First-principles data

sapphire (aluminium oxide), Ge dopant on an Al site adjacent to H at an interstitial site, charge +1, spin 1/2, about C1 symmetry, nucleus: O with 3 Al at 1.85 to 1.96 Å and 1 Ge at 2.14 Å, 2.14 Å from the atom with the most spin; PBEsol on HSE06 geometries (remark: this charge is never the stable one); ¹⁷O isotropic hyperfine coupling constant -61.5 MHz; axial component of the ¹⁷O hyperfine tensor, (A∥ − A_iso)/2 -13.7 MHz; CQ(¹⁷O) 2.19 MHz; atomic spin population (Voronoi partitioning) 0.087 electrons
one N atom replacing one O atom in a-InGaZnO4 cooled at a rate of 270 K ps⁻¹, O site, original bond lengths 1.84 Å (Ga), 2.05 Å (Zn), 2.14 Å (In), 2.18 Å (Zn); HSE (remark: a learned potential made the glass; not checked against measurements, and a related check on crystals missed; one site in one model); incorporation energy of ½N2 into the O vacancy (initial charge 0, final charge -1, Fermi energy at the CBM, negative if exothermic) -0.18 eV; incorporation energy of ½N2 into the O vacancy (initial charge +2, final charge -1, Fermi energy at the CBM, negative if exothermic) -1.37 eV
Si4O5N2 on (001)-oriented Si, O atom (bonded to 2 Si at 1.63 to 1.65 Å with an angle of 121°; 3.4 Å from the defect's centre; 1.8 Å into the Si from the interface) at a Si dangling bond (backed by three Si, a model of the Pb1 centre) (charge 0; spin moment 1 μB; 1.1 Å into the Si from the interface) in a stack; HSE06 ΔSCF (remark: atoms' shifts narrowly missed their lab check; one small model of the interface; the mean of any spin-split line); O 1s CLS vs. the same atom with the defect absent -0.06 eV
ReSiTi in P-62m, r²SCAN geometry; r²SCAN; ballistic conductance per unit area across the (0001) plane 0.297 ×10¹⁵ S/m²; ballistic conductance per unit area across the (10-10) plane 0.139 ×10¹⁵ S/m²; ballistic conductance per unit area across the (11-20) plane 0.145 ×10¹⁵ S/m²; ballistic conductance per unit area across the (10-11) plane 0.274 ×10¹⁵ S/m²
HfZrO4 (hafnium zirconate) in Pc, C dopant on an O site adjacent to a N dopant on an O site, polar orthorhombic phase, alternating Hf and Zr (001) planes, charge state +3, at the O site coordinated by 2 Hf (2.04–2.13 Å) and 1 Zr (2.17 Å) and the O site coordinated by 2 Hf (2.13–2.25 Å) and 2 Zr (2.13–2.26 Å); r²SCAN (remark: such values missed their lab check); O 1s XPS binding energy shift from the pristine host (initial-state approximation, one atom 1.8 Å away from the defect center) 2.88 eV; initial-state O 1s core-level binding-energy shift relative to the perfect crystal (single atom 2.7 Å from the defect center, lower value of the 2 inequivalent sites at that distance) 0.33 eV; initial-state O 1s core-level shift (CLS, binding-energy scale) from pristine bulk for one atom in the shell 2.7 Å from the defect center, higher in value of the shell's 2 site classes 0.41 eV; O 1s XPS binding energy shift from the pristine host (initial-state approximation, one atom 3.0 Å away from the defect center) 0.50 eV; O 1s XPS binding energy shift from the pristine host (initial-state approximation, one atom 3.1 Å away from the defect center) 0.70 eV; initial-state O 1s core-level binding-energy shift relative to the perfect crystal (single atom 3.3 Å from the defect center, lower value of the 2 inequivalent sites at that distance) 0.62 eV
pair of neutral K and Ir atoms in vacuum, lowest potential curve found, separated-atom asymptote set to zero; scalar-relativistic CCSD(T) (remark: not checked against measurements; lacks spin-orbit coupling, which matters here); interaction energy at a separation of 1.6 Å 7.610 eV; interaction energy at a separation of 1.8 Å 2.434 eV; interaction energy at a separation of 2 Å 0.464 eV; interaction energy at a separation of 2.2 Å -0.711 eV
surface reaction CH2CHCH_ads → CH2CHC_ads + H_ads on single-crystal Rh(111); rev-vdW-DF2 (remark: this method missed its lab check); activation energy from the adsorbed reactant 0.32 eV
amorphous SiO2 with 4.1×10¹⁴ OH/cm², reaction phenol → OPh* + H* (by O-H scission, opening one of the surface's Si-O bonds), surface cell area 1.45 nm²; HSE06-D3(BJ)//r²SCAN+rVV10 (remark: r2SCAN+rVV10 missed its lab check on barriers; a lower path may exist; one patch of a glass that a learned potential made; the slab has a lower form); transition-state energy relative to the separated reactants 0.48 eV
clean Ru(0001), inhibitor layer of benzoic acid (bound by PhCOOH → C7H5O2* + ½ H2), surface cell area 1.57 nm²; rev-vdW-DF2//r²SCAN+rVV10 (remark: r2SCAN+rVV10 missed its lab check on layers' densities and losses); areal density at saturation (limit: no sites left, or further molecules bound more than 2.0 eV less strongly than the first) 1.9 molecules per nm²
a free-standing (110) film of 4 cation layers cut from rutile (P42/mnm) SnO2, bare; r²SCAN+rVV10 (remark: not checked against measurements; the k-mesh can miss a band edge); electron affinity (EA) based on the bulk conduction band edge, averaged over the top and bottom surfaces 6.54 eV
diamond cubic elemental silicon in Fd-3m, substitutional B impurity adjacent to a substitutional Zn impurity, charge -1, atom: Zn with 3 Si at 2.33 Å and 1 B at 2.98 Å, part of the defect; PBEsol ΔSCF on r²SCAN geometries (remark: such values missed their lab check, which had only other elements; one k-point can split like atoms by about 0.3 eV; less sure, as charge may have moved towards the hole); Zn 2p BE shift referenced to the zinc-on-silicon defect with charge -2 0.68 eV
the Al vacancy on Al-terminated fluorite AuAl2(111), ideal cut, lowest-energy termination; PBEsol + transition-state theory with r²SCAN vibrations (remark: the same calculation in r2SCAN missed its lab check on pure metals' adatoms; this ideal face wouldn't be stable in equilibrium); log10 D_defect (cm²/s) at 300 °C -9.1; log10(δD_s / cm³ s⁻¹) at 100 °C, stoichiometric crystal -27.5; log10(δD_s / cm³ s⁻¹) at 300 °C, stoichiometric crystal -21.2; log10(δD_s / cm³ s⁻¹) at 400 °C, stoichiometric crystal -19.4
electron-impact cracking of TaF(OH) gas to TaF⁺ + OH + 2e⁻; PBE0-D3(BJ)//ωB97X-D3(BJ) (remark: not checked against measurements; a ground state's spin is unsure); thermochemical threshold at 0 K 13.04 eV
H-saturated Ge(100)-2×1 (two H per dimer, one on each Ge), band of the torsion of CH3 bonded to N (mixed with the skeletal bend at Hf bonded to Ge and three N; 3 modes per cell) at the reacting site after the step Ge-H* + Hf(NMe2)4 → Ge-Hf(NMe2)3* + HNMe2, 1.3 nm² surface cell; GGA-PBEsol (remark: the product may have lower forms); harmonic vibrational frequency (intensity-weighted average) 297 1/cm
TiO2 in the rutile structure with Gd on 2 of the Ti sites and 1 O site left vacant in 16 formula units, lowest-energy arrangement identified, unstressed, P1, a ≤ b in the ideal rutile setting, single-domain constant-strain response at 0 K; LDA (remark: the same calculation in r2SCAN+rVV10 missed its lab check; the rutile cell is partly reconstructed; the rutile cell can't hold a distortion that may lower it; seems to include a switch that may be irreversible; the cell is polar, so this may be a frozen ferroelectric's response; undoped rutile TiO2 comes out much too soft); effective k value along c over ±1 MV/cm 193; field-induced polarization at 1 MV/cm along c (stiffer field polarity) 9.77 μC/cm2; charged energy density at 1 MV/cm along c, in the less polarisable sense 4.50 J/cm³; induced polarization P_ind at E = 1 MV/cm (along c, softer polarity) 24.24 μC/cm2; energy storage density at 1 MV/cm in the softer direction along the c axis 10.60 J/cm³
NH3-assisted H2O2 oxidation of the Si-Si bond of the Si model cluster Si(SiH3)(OH)2-SiH3 in aqueous solution, 1 mol dm⁻³ preassociated etchant, 3 further water molecules treated explicitly, oxidation in more than one elementary step; LC-ωPBE-D3(BJ)/SMD//B3LYP-D4 (remark: this method missed its lab check); activation free energy at 25 °C (largest rise from the reactants or any earlier minimum) 62.1 kJ mol⁻¹; base-10 logarithm of the per-bond Eyring rate in s⁻¹ at 25 °C and a pre-associated etchant concentration of 1 mol L⁻¹ 1.9